Simulation summary

We ran HSEsol on In2VPO8 (Amm2) (+3.6% biaxial strain in the (001) plane, other dimensions held) and found that its theoretical smallest direct gap is 4.264 eV. When Y2GeSiO7 (Cm, monoclinic) is calculated with revPBE, the hole mass (harmonic mean over directions) is 3.073 m_e.